Computed values

r2SCAN+rVV10 predicts that interstitial H near the interface of amorphous SiO2 on monolayer MoS2 (0.4 Å into the monolayer MoS2 from interface 1, bonded to 1 O at charge +1, bonded to 1 S at charge -1) (remark: one site in one model; a metastable level in HSE06; the same calculation in HSE06 missed its lab check) has an E(0/-1) − E_v, 1L-MoS₂ of 1.59 eV.